Q: What does r2SCAN+rVV10 give for the reaction O-H* + ZnEt2 → O-ZnEt* + C2H6 (first ligand exchange) on hydroxylated bixbyite Y2O3(111) surface with a bridging OH density of 3.1 nm⁻² (A = 1.94 nm² per surface cell)?
A: The new Zn-O bond length in the product is 1.91 angstrom.